DFT results

| compound | case | functional | remark | result |
|---|---|---|---|---|
| Cr at a Σ17(530)[001] STGB of bcc Mo | one solute per 0.87 nm² of GB, occupying the Mo site that is most compressed | DFT-r2SCAN | this method missed its lab check | energy change on moving the solute from a substitutional site in bulk Mo to the segregation site -0.42 eV |
| hydroxylated MgO(111) carrying 13.1 bridging OH per square nanometre, with adsorbed CH4 | coverage 1.09 × 10¹⁴ cm⁻², molecular state | r2SCAN+rVV10 | - | sum of the net atomic Bader charges over the adsorbate 0.00 e; vacuum-level change caused by the adsorbate -0.01 eV |
| Si0.5Ge0.5(100)-2×1 with one H saturating the dangling bond of each dimer atom | etch step (*Si)SiH3 + *Ge-H → *Si-*Ge + SiH4(g) (SiH4 leaving, with a neighbour's H; once the site has reacted with 2 H2), Si site with initial bond lengths Si–H 1.48, 1.49, 1.49 Å and Si–Si 2.35 Å, 2.35 Å bond cleaved, 1.22 nm² cell | transition-state theory on r2SCAN+rVV10 | this method missed its lab check on barriers; a lower path may exist; one random arrangement of the alloy | log₁₀[k(25 °C)/s⁻¹] for the barrier-crossing step -19.7; log₁₀[k(250 °C)/s⁻¹] for the barrier-crossing step -5.0; log₁₀[k(600 °C)/s⁻¹] for the barrier-crossing step 2.8 |
| Al atom inserted into amorphous Ta36Si14N50 | inserted into the largest voids, then relaxed, average over sites | RPBE on r2SCAN geometries | the same calculation in r2SCAN missed its lab check; a learned potential made the glass; the glass settled further at some sites; an estimate, as the glass settled further at some sites; single hops understate the barrier to diffusion | solution energy at the transition state of the lowest-barrier hop (bulk Al reference) 1.21 eV |